Simulation summary

ZnSn3O4 (No. 25), two-dimensional crystal, thickness of 3 layers; PBE+D3(BJ) (remark: doubtful); ionization potential 3.74 eV